Computed values

formula, case, method, remark, axial ⁹³Nb hyperfine coupling b (A∥ = a + 2b) [MHz]
diamond cubic Si, "Nb in an interstitial position, charge 0, spin 1/2, about C3v symmetry, nucleus: Nb with 10 Si at 2.45 to 2.81 Å, part of the defect and with the most spin", DD-PBE0 on HSE06 geometries, "transition-metal guests' couplings missed their lab check; sensitive to the k-mesh; the orbital term is left out, and may be large", 25.1